Computed values

optPBE-vdW predicts that BiZnI (space group Cmcm) has a ΔE<sub>f</sub> of -0.39 eV per atom.
DFT (PBEsol) gives Mo<sub>2</sub>Hf<sub>2</sub>CN<sub>2</sub> (space group Imm2) (remark: without LO-TO splitting) a highest phonon wavenumber at q = 0 (without LO–TO splitting) of 631 1/cm.